Simulation summary

| Compound | System | Functional | Remark | O 1s BE shift (initial state only) vs. mean O BE of the defect-free film [eV] | Initial-state chemical shift of the O 1s XPS binding energy from the same atom's defect-free value [eV] |
|---|---|---|---|---|---|
| underdense amorphous InGaZnO4 of density 5.53 g/cm³ | O atom (bonded to 1 In, 1 Ga and 1 Zn; 3.76 Å from the defect) at interstitial H (charge +1; as a hydroxyl; nearest metals Ga at 2.4 Å, In at 2.7 Å, Ga at 2.8 Å, Zn at 2.9 Å and Ga at 2.9 Å) | r²SCAN | not checked against measurements; a learned potential made the glass; without the cell's charged background, about 0.2 eV higher per unit of positive charge; with the core hole its sign may differ | -0.35 | 0.03 |